C14 TiCr<sub>2</sub> [#194], (10-10)-oriented surface, Ti<sub>2</sub>Cr termination above 2 Cr / DFT (r2SCAN) / outer atoms move out from slab middle (Ti): -0.10 Å / outer atoms move out from slab middle (Cr): -0.17 Å
YCr0.5Mn0.5O3 [Pnma], random alloy / hybrid DFT (HSE06) / calculated band gap: 1.88 eV
kesterite-type CZGeS, Al<sub>Ge</sub> / r²SCAN with HSE06 band edges / transition level above valence band (0/-1): 0.07 eV / transition level below conduction band (0/-1): 1.83 eV
NpBr2F [R3m] / r²SCAN+rVV10 / energy above hull: 0.0 meV/atom / cohesive energy: 4.91 eV/atom / density: 6.66 g/cm³ / formation energy with spin-orbit coupling: -2.650 eV/atom
Na2CuV2O4F6·2H2O [P21/c], (100) surface, ending in F over Na / DFT (r2SCAN) / outer atoms move out from slab middle (F): 0.10 Å
tetragonal ordered Na<sub>0.25</sub>Li<sub>0.75</sub>NH<sub>2</sub> [#82], (112)-oriented surface, NaLiH termination above H, from the bulk band edges / hybrid DFT (HSE06) / electron affinity: 0.74 eV
orthorhombic calcium difluoride [#62], Li<sub>Ca</sub> / hybrid DFT (HSE06) / transition level above valence band (+1/0): 0.44 eV / transition level below conduction band (+1/0): 9.58 eV / transition level above valence band (0/-1): 1.16 eV / transition level below conduction band (0/-1): 8.86 eV
β-lithium orthophosphate, F<sub>O</sub>, crystallographic site 2a located at 0, 0.82, 0.83 / r²SCAN with HSE06 band edges (remark: further charges may be stable) / zero phonon line (hole capture at charge -1): 5.06 eV / relaxation energy (hole capture at charge -1): 2.08 eV / mean phonon energy (hole capture at charge -1): 75 meV / classical barrier to nonradiative capture (hole capture at charge -1): 1.06 eV / emission peak if radiative (hole capture at charge -1): 2.97 eV / emission width at 300 K (hole capture at charge -1): 0.98 eV